RPBE on r2SCAN+rVV10 geometries gives a short-circuited Ru(0001)/Hf0.5Zr0.5O2(111)/Ru(0001) capacitor with a polar Pca2_1 film (6 cation planes thick, ordered alloy, hcp Ru strained to fit the film, abrupt single-domain model, polarization counted from cubic fluorite, polarized from bottom to top, with one added O atom just above cation plane 5 from the bottom (by its place in the cubic fluorite), one per 45 Å², neutral cell) (remark: not checked against measurements) a formation energy of the added O (relative to O2 at 0 K, uncorrected) of 1.78 eV.